Formula; Space group; System; Functional; Remark; Result; experimental value
B4AlSb3As2; Imm2; -; PBEsol; -; formation enthalpy 0.3 eV per atom; -
Y2Co3Rh; R-3m; -; PBEsol; not the ground state; total magnetic moment per atom 0.4 μB/atom; -
Cr3HfTi2N6; No. 156; neutral V_Ti center (site 2 of 2), 48-atom cell; r2SCAN; -; "electronic density of states near the Fermi level (within about 0.4 eV) 0.224 states/eV per atom; spin polarization ratio near the Fermi energy -20.87 %; total spin moment ms of the cell 31.19 μB; largest atomic spin magnetic moment 2.502 μB"; -
Al2Ti2GeO9; No. 12; P_O center (site 3 of 7), 1 in 18; r2SCAN+D3(BJ); -; ΔE_sub 4.9 eV; -
CoCu5Sn6; No. 148; -; HISS; -; electronic density of states near the Fermi level (within about 0.4 eV) 0.319 states/eV per atom; -
UO3; No. 19; (100) surface plane, 5.2 Å film; PBEsol; -; calculated band gap Eg 2.0 eV; bulk UO3 (phase not stated): band gap 2.3 eV
V2Rh9Al; No. 123; neutral Va_V center, 48-atom cell, from the pure elements; r2SCAN; doubtful; ΔEf 3.7 eV; -
Ti4ZnGa11; No. 99; Nb_Ti center (site 3 of 4), 12.5% Nb; HSE06; -; electronic density of states near the Fermi level (within about 0.4 eV) 0.233 states/eV per atom; -